Compound; Symmetry; Method; Remark; Effective mass of electrons [mₑ]
SnAlCuS₄; I4̄; DFT-PBEsol; -; 0.22
AlGa₂In₃As₆; C222; DFT-r2SCAN; -; 0.04
RhNaK₂I₄Br₂; C2/m; DFT-r2SCAN; -; 0.93
Sn₂Pb₃S₄Se; R3m; HLE17; doubtful; 0.21
MgCsN₃O₆; R3; DFT-HSE06; doubtful; 4.38
Bi₄Se₄I₃Br; Cm; r²SCAN+D3(BJ); -; 0.27
CaCAs₂; R3̄m; DFT-r2SCAN; -; 0.95
Ga₂Sr₃O₆; I4/mmm; WC; -; 0.32
SnSr₂; Fm3̄m; HLE16; -; 0.94
barium metaniobate; C2/m; DFT-r2SCAN; -; 1.10
CdKSbCl₆; P312; DFT-r2SCAN; doubtful; 1.18
NaSbOCl₄; C2/m; rVV10; -; 0.40
Zn₃CaTe₄; P4̄m2; MS-B86bl; -; 0.14
B₄As₃P; P4̄3m; DFT (LDA); -; 0.31
GaPSe₄; P4̄2c; GLLB-SC; -; 0.93
AlGaInSb₃; C222₁; DFT-PBEsol; -; 0.02